Simulation summary

| formula | space group | case | functional | remark | result |
|---|---|---|---|---|---|
| Co$_{3}$Ni | P6$_{3}$/mmc | (0001) surface, slab: large | r2SCAN | - | r²SCAN ΔE$_{ads}$(H) -0.60 eV; *OH adsorption energy ΔE from r2SCAN -0.71 eV; r2SCAN adsorption energy of H relative to that of OH 0.11 eV |
| Ni$_{3}$Ga$_{2}$Al | P$\bar{6}$m2 | (0001) surface | r2SCAN | - | r²SCAN ΔE$_{ads}$(H) -0.81 eV |
| YMnGe | P-62m | (11-20) surface | r2SCAN | - | r²SCAN ΔE$_{ads}$(H) -1.00 eV; r²SCAN ΔE$_{ads}$(N) -2.27 eV; r2SCAN adsorption energy of H relative to that of N 1.27 eV |
| HfPt$_{6}$Sn | P4/mmm | - | r2SCAN | - | r²SCAN ΔE$_{ads}$(H) -0.61 eV |
| PdAuBi3 | P21/m | (001) surface, slab: large | r2SCAN | - | r²SCAN ΔE$_{ads}$(H) 0.20 eV; *CO adsorption energy ΔE from r2SCAN -0.85 eV; r2SCAN adsorption energy of H relative to that of CO 1.06 eV |
| Sc$_{4}$Hf$_{7}$N$_{12}$ | C2/m | (001) surface, slab: large | r2SCAN | - | r²SCAN ΔE$_{ads}$(H) 0.01 eV |
| Ir$_{5}$Pt$_{6}$Cu$_{4}$ | P$\bar{3}$m1 | (0001) surface, slab: large | r2SCAN | - | r²SCAN ΔE$_{ads}$(H) -0.37 eV; *OOH adsorption energy ΔE from r2SCAN 4.37 eV; r2SCAN adsorption energy of H relative to that of OOH -4.74 eV |
| MgNiSi | P4/nmm | (001) surface, slab: large | r2SCAN | - | r²SCAN ΔE$_{ads}$(H) -0.37 eV; *CO adsorption energy ΔE from r2SCAN -0.96 eV; r2SCAN adsorption energy of H relative to that of CO 0.59 eV |
| Cu5Si | P-62m | - | r2SCAN | - | r²SCAN ΔE$_{ads}$(H) -0.50 eV |
| GeTa4Mo4Se15 | Cm | (001) surface, slab: large | r2SCAN | - | r²SCAN ΔE$_{ads}$(H) -0.25 eV |
| Ni$_{11}$Ru$_{11}$Al$_{20}$Te$_{2}$ | P$\bar{4}$m2 | (001) surface | r2SCAN | - | r²SCAN ΔE$_{ads}$(H) 0.14 eV; *OOH adsorption energy ΔE from r2SCAN 4.80 eV; r2SCAN adsorption energy of H relative to that of OOH -4.66 eV |
| LaCu$_{11}$Ga | C2/m | - | r2SCAN | −0.69 eV on another face | r²SCAN ΔE$_{ads}$(H) -0.34 eV |